Computed values

Calculations on Rb2BaMnI6 (R-3, rhombohedral) with r²SCAN+U+rVV10 yield an atomic volume of 45.2 Å³/atom.
Calculations on Ag5Cl2F5 (P-1, triclinic) with r²SCAN yield a magnetization of 0.002 T and a spin polarization P at the Fermi energy of 18 %.
With r²SCAN+U, we obtain for Fe3(PO4)2(OH)2 (P21/c) an average electron effective mass of 19.00 m0.
Calculations on Mg3AuZn8 (R3m, rhombohedral) with r²SCAN yield a volume-normalized absorption cross section of a small nanosphere in water (400–700 nm) of 7.0 μm²/μm³ and a volume-normalized absorption cross section of a small nanosphere in water (700–1350 nm) of 2.5 μm²/μm³.